Simulation summary

| compound | space group | theory | formation energy from the elements [eV per atom] |
|---|---|---|---|
| NaLi2InF6 | R3 | DFT-r2SCAN | -3.02 |